Computed values

We ran r2SCAN+U on AgCu3Ni4O12 (Im-3, cubic) and found that its magnetization M is 0.10 μ_B/atom. When Sc5Zn4Al (P4/mmm, tetragonal) is calculated with DFT-r2SCAN, the magnetization M is 0.00 μ_B/atom. We ran DFT-r2SCAN on Mg2VRh3 (P4/mmm) and found that its magnetization M is 0.00 μ_B/atom. When Sc3Ni8Bi (P3m1) is calculated with DFT-r2SCAN, the magnetization M is 0.00 μ_B/atom. We ran r2SCAN+U on BaYMn2O6 (C2/m, monoclinic) and found that its magnetization M is 0.70 μ_B/atom. We ran r2SCAN+U on Mg30ZnTiO32 (P4/mmm, tetragonal) and found that its magnetization M is 0.03 μ_B/atom. When TiRuSn (Pnma, orthorhombic) is calculated with DFT-r2SCAN, the magnetization M is 0.14 μ_B/atom. When Rh2VGa (Pmmn) is calculated with DFT-r2SCAN, the magnetization M is 0.00 μ_B/atom. We ran DFT-r2SCAN on GdC6N9 (Cmcm, orthorhombic) and found that its magnetization M is 0.44 μ_B/atom. When Y2InN (Cmcm, orthorhombic) is calculated with DFT-r2SCAN, the magnetization M is 0.15 μ_B/atom. When CsPuSnI6 (P312, trigonal) is calculated with r2SCAN+U, the magnetization M is 0.56 μ_B/atom. We ran r2SCAN+U on K3NiNp2O9 (P-3m1, trigonal) and found that its magnetization M is 0.00 μ_B/atom.